Simulation summary

1. tetragonal TmCu₂Si₂ (#139): r2SCAN enthalpy of formation -0.61 eV atom⁻¹
2. MgZnSeS (P3m1): r2SCANh enthalpy of formation -1.28 eV atom⁻¹
3. BaZnB2O5 (C2): HSE06 enthalpy of formation -2.52 eV atom⁻¹
4. MnRuP (Pnma): r2SCAN enthalpy of formation -0.68 eV atom⁻¹
5. orthorhombic Sr₃Pd₄P₄ (#71): r2SCAN enthalpy of formation -1.01 eV atom⁻¹
6. orthorhombic HgGaSbTe (#31): r2SCAN+rVV10 enthalpy of formation -0.19 eV atom⁻¹
7. orthorhombic CuPtAsS₂ (#36): r2SCAN enthalpy of formation -0.48 eV atom⁻¹
8. Mo54C (P-4m2), no spin: r2SCAN enthalpy of formation 0.05 eV atom⁻¹
9. trigonal PdAuIn₂ (#164): r2SCAN enthalpy of formation -0.41 eV atom⁻¹
10. tetragonal LaPt₅Ge₂ (#139): r2SCAN enthalpy of formation -0.52 eV atom⁻¹
11. monoclinic ZnTiTa₂O₈ (#3): r2SCAN enthalpy of formation -2.91 eV atom⁻¹
12. cubic NaSr₇Sn₈F₄₈ (#225): r2SCAN0 enthalpy of formation -3.24 eV atom⁻¹
13. InAlP2 (I-42d): HSE06 enthalpy of formation -0.54 eV atom⁻¹
14. orthorhombic CaPtCd (#62): r2SCAN+rVV10 enthalpy of formation -0.76 eV atom⁻¹
15. triclinic In₂₄VSi₁₁S₃₆ (#1): r2SCAN+rVV10 enthalpy of formation -0.57 eV atom⁻¹
16. hexagonal WB₄ (#194): r2SCAN enthalpy of formation 0.19 eV atom⁻¹
17. monoclinic La₅Te₇ (#12): r2SCAN+rVV10 enthalpy of formation -1.83 eV atom⁻¹
18. cubic Rh₂GaAl (#225): r2SCAN enthalpy of formation -0.94 eV atom⁻¹
19. CaRh2O4 (Pnma): r2SCAN+rVV10 enthalpy of formation -1.72 eV atom⁻¹
20. orthorhombic BaMg₇Cd₂₄Te₃₂ (#42): HSEsol enthalpy of formation -0.67 eV atom⁻¹
21. monoclinic Sr₂(O₂)F₂ (#12): r2SCAN enthalpy of formation -3.15 eV atom⁻¹
22. trigonal Sc₂ThN₃ (#164): r2SCAN enthalpy of formation -1.88 eV atom⁻¹
23. Pb4InTe5 (C2/m): r2SCAN+rVV10 enthalpy of formation -0.45 eV atom⁻¹
24. triclinic Zn₁₆Ti₁₆O₄₇Te (#1), ISPIN = 1: r2SCANh enthalpy of formation -2.57 eV atom⁻¹